Computed values

a shorted capacitor of wurtzite Al0.67Sc0.33N (0001) between Ti-ended TiN(111) electrodes, 8 cation planes thick, ordered alloy with zigzag chains of the rarer cation, rock-salt TiN strained to fit the film, single domain, with Y in place of all the outermost cations at its top interface, polarized away from the top interface, planes counted from the interface that the polarization points away from by r²SCAN+rVV10 (remark: not checked against measurements; the electrode is strained by up to 5.6%) → out-of-plane polar cation-anion offset in cation plane 7 0.56 Å, out-of-plane polar cation-anion offset in cation plane 8 0.60 Å